Computed values

Pt substituting for Si (PtSi) in beta-SiC (charge +1, 1 unpaired electron, no free-carrier scattering) was studied in r2SCAN + T-matrix and Boltzmann transport (remark: this method missed its lab check on dopants that give free carriers; the defect's scattering is probably a little low; leaves out scattering by the defect's spin or reorientation; rough, as its electronic state depends on the k-points; sensitive to a small gap between the defect's levels), where its defect density required to reduce the lattice thermal conductivity by 10% at 300 K equals 2.6e+17 cm⁻³ and its defect density required to reduce the lattice thermal conductivity by 50% at 300 K equals 9.6e+18 cm⁻³.

P substituting for Al (PAl) in AlSb in F4̄3m, no. 216 (charge +1, 1 unpaired electron, no free-carrier scattering) was studied in PBEsol (partly with r2SCAN force constants) + T-matrix and Boltzmann transport (remark: the same calculation in r2SCAN missed its lab check on dopants that give free carriers; the defect's scattering is probably a little low; leaves out scattering by the defect's spin or reorientation; from a small supercell, whose images affect the defect strongly), where its defect density required to reduce the lattice thermal conductivity by 10% at 300 K equals 8.7e+18 cm⁻³ and its defect density required to reduce the lattice thermal conductivity by 50% at 300 K equals 1.3e+20 cm⁻³.